According to r²SCAN+U, CrPO4·H2O (C2/c) has an E_form of -2.04 eV per atom. At the r²SCAN level, In2Ga8Al (P4/mmm) shows a bulk elastic modulus of 47 GPa. At the r²SCAN+rVV10 level, KAuThSe3 (Cmcm) shows an abs(C_Q) for Th of 878 MHz and a highest NQR transition frequency for Th of 255 MHz. According to r²SCAN, Yb5Co4Si14 (P2_1/c) has a nearest-neighbour Co–Si distance of 2.26 angstrom, a shortest Si–Si bond length of 2.33 angstrom and a nearest-neighbour Yb–Si distance of 2.87 angstrom. At the r²SCAN+rVV10 level, Hg2(H4TeO6)(H6TeO6)·2H2O (P-1) shows a single-crystal elastic constant C44 of 21.6 GPa, a single-crystal elastic constant C55 of 11.5 GPa, a single-crystal elastic constant C66 of 14.9 GPa, a single-crystal elastic constant C14 of 2.2 GPa, a single-crystal elastic constant C15 of 4.7 GPa and a single-crystal elastic constant C16 of -5.8 GPa. At the r²SCAN level, SbBO4 (I4_1/amd) shows a r²SCAN energy gap without spin-orbit interaction of 2.40 eV. According to r²SCAN, Ca2ScPt4Al3 (P-4m2) has a plasma frequency of 3.47 eV, a Fermi velocity v_F (rms) of 3.99 ×10⁵ m/s, an electrical resistivity times electron MFP of 17.5 ×10⁻¹⁶ Ω m², a minimum plasma energy ħω_p of 2.00 eV, a plasma frequency along the direction where it is highest of 4.01 eV and a product of bulk resistivity and mean free path (ρ_0λ) along the optimal axis of 13.1 ×10⁻¹⁶ Ω m². According to r²SCAN, NiIrCuAl (F-43m) has an E_form of -0.41 eV per atom. According to r²SCAN+rVV10, C16H13Br4N (P-1) has a Br 4p electron count per atom (filled states) of 5.0 and a centroid of the occupied Br 4p PDOS (E_VBM = 0) of -2.95 eV. At the r²SCAN+rVV10 level, Rb3Pr2HoTe6 (C2/m) shows a Rb 4p electron count per atom (filled states) of 6.0, a centroid of the occupied Rb 4p PDOS (E_VBM = 0) of -11.05 eV, a Pr 5d electron count per atom (filled states) of 1.8, a Ho 5d electron count per atom (filled states) of 1.8, a Te 5s electron count per atom (filled states) of 1.7 and a centroid of the occupied Te 5s PDOS (E_VBM = 0) of -9.91 eV. At the r²SCAN level, ordered Ba0.5Sr0.5TiN2 (P4mm) shows a Ba 5p electron count per atom (filled states) of 5.9, a centroid of the occupied Ba 5p PDOS (E_VBM = 0) of -11.72 eV, a Ti 3d electron count per atom (filled states) of 2.3, a centroid of the occupied Ti 3d PDOS (E_VBM = 0) of -2.56 eV, a N 2p electron count per atom (filled states) of 4.4 and a centroid of the occupied N 2p PDOS (E_VBM = 0) of -2.03 eV. According to r²SCAN+rVV10, La6NiRu2Cl3 (C2/m) has a nearest-neighbour La–Ru distance of 2.81 angstrom, a nearest-neighbour La–Ni distance of 2.85 angstrom and a nearest-neighbour La–Cl distance of 3.20 angstrom. At the r²SCAN level, ScZrCoZn (F-43m) shows a free-carrier plasma energy without interband screening of 3.77 eV, an energy of the lowest plasmon mode of 14.23 eV, a −ε_1/ε_2 at 633 nm of 0.07, a solar absorptance of an opaque sample of 48 %, a visible light transmittance of a 10 nm film of 30 % and a mean imaginary part of the interband dielectric function from 800 to 2500 nm of 28. At the r²SCAN level, ordered SrNiAs0.5P0.5 (P-6m2) shows an interband ε_2 at 0.5 eV of 1.8, an interband ε_2 at 0.75 eV of 30, an interband ε_2 at 1 eV of 15, an interband ε_2 at 1.25 eV of 11, an interband ε_2 at 1.5 eV of 8.5 and an interband ε_2 at 2 eV of 6.1. According to r²SCAN+rVV10, PuBrCl2 (Cc) has an effective mass of electrons of 10.00 m_e. According to r²SCAN, YPtAu2 (Cmcm) has an interband ε_2 at 0.5 eV of 62, an interband ε_2 at 0.75 eV of 35, an interband ε_2 at 1 eV of 27, an interband ε_2 at 1.25 eV of 30, an interband ε_2 at 1.5 eV of 24 and an interband ε_2 at 2 eV of 18. According to r²SCAN, ReGa4 (Im-3m) has a real part of the relative permittivity at 633 nm of 11 and an Im(ε) at 633 nm of 0.57. According to HSE, Ba2AlBiAs (P2_1/m) has a calculated band-gap energy (incl. SOC) of 0.00 eV. According to HSE, YFeO3 (P63/mmc) has a size of the largest magnetic moment inside any iron atomic sphere of 3.91 μB and a size of the largest magnetic moment inside any oxygen atomic sphere of 0.11 μB. At the r²SCAN+U level, Cd2Mn3O8 (C2/m) shows a single-crystal elastic constant C11 of 235 GPa, a single-crystal elastic constant C12 of 90.7 GPa, a single-crystal elastic constant C13 of 124 GPa, a single-crystal elastic constant C22 of 283 GPa, a single-crystal elastic constant C23 of 110 GPa and a single-crystal elastic constant C33 of 258 GPa. According to r²SCAN+rVV10, LaBi2Cu2O4Se2 (I4/mmm) has a single-crystal elastic constant C11 of 148 GPa, a single-crystal elastic constant C12 of 72.3 GPa, a single-crystal elastic constant C13 of 39.5 GPa, a single-crystal elastic constant C33 of 86.0 GPa, a single-crystal elastic constant C44 of 29.6 GPa and a single-crystal elastic constant C66 of 56.7 GPa. In the lab, BaIrO3 (9R, C2/m) shows an optical gap of 0.15 eV (single crystal, approximate, gap opening below the 180 K magnetic transition). At the HSE level, BaIrO3 (P63mc) shows a calculated band-gap energy (incl. SOC) of 0.00 eV. According to r²SCAN, YMnAlS4 (Imma) has a hole effective mass along the b axis of 0.58 m_e, a hole mass along the a-axis of 0.62 m_e and a m*_h,∥c of 32 m_e. According to r²SCAN, CoRhIr2 (I4/mmm) has an on-site magnetic moment m_Co of 2.12 μB, an on-site magnetic moment m_Rh of 0.05 μB and an on-site magnetic moment m_Ir of 0.30 μB.